Computed values

We ran PBEsol on Janus monolayer SnSiSe<sub>2</sub> of SnS type with Si–Se in the top sublayer and Sn–Se in the bottom sublayer (with the polar displacement turned along the zigzag axis, on the polar form's lattice) (remark: not checked against measurements; the gap closes away from the polar form, so it's sensitive to the k-mesh) and found that its total energy minus that of the polar form is 104.14 meV per 4-atom cell. When a 2D SnSiSSe sheet with the SnS prototype structure, Si and Se on the upper face and Sn and S on the lower face (with the polar displacement turned along the zigzag axis, on the polar form's lattice) is calculated with r²SCAN (remark: not checked against measurements; the gap closes away from the polar form, so it's sensitive to the k-mesh), the total energy minus that of the polar form is 736.54 meV per 4-atom cell. When monolayer Ge<sub>2</sub>STe in the SnS structure, Ge and S on top, Ge and Te at the bottom (in a form with the cell's two metals shifted opposite ways, on the polar form's lattice) is calculated with r²SCAN (remark: not checked against measurements; the gap closes away from the polar form, so it's sensitive to the k-mesh), the total energy minus that of the polar form is 211.25 meV per 4-atom cell. When monolayer Ge<sub>2</sub>SSe in the SnS structure, Ge and S on top, Ge and Se at the bottom (with the ferroelectric distortion removed, ferroelectric-phase lattice kept) is calculated with HSE06 on r²SCAN+rVV10 geometries (remark: not checked against measurements), the total energy minus that of the polar form is 717.10 meV per 4-atom cell. When a 2D PbSnSSe sheet with the SnS prototype structure, Sn and S on the upper face and Pb and Se on the lower face (2×2 supercell search minimum, cell fixed to the polar form, space group P1) is calculated with r²SCAN+rVV10 (remark: not checked against measurements; only roughly relaxed, and may have returned to the polar or another known form), the total energy minus that of the polar form is -11.00 meV per 4-atom cell, the magnitude of ΔV across it is 0.74 V and the thickness from atomic positions (z<sub>max</sub> − z<sub>min</sub>) is 2.94 Å. When an SnS-type monolayer of SiGeSeTe (Si and Se above, Ge and Te below) (in a form with no polar shift, on its own relaxed lattice) is calculated with r²SCAN (remark: not checked against measurements; the gap closes away from the polar form, so it's sensitive to the k-mesh), the total energy minus that of the polar form is 253.29 meV per 4-atom cell. When a monolayer of SiSe isostructural with SnS (polar displacement along the cell diagonal, own relaxed lattice) is calculated with PBEsol (remark: not checked against measurements; the gap closes away from the polar form, so it's sensitive to the k-mesh; the gap closes, so it's sensitive to the k-mesh), the total energy minus that of the polar form is 15.02 meV per 4-atom cell.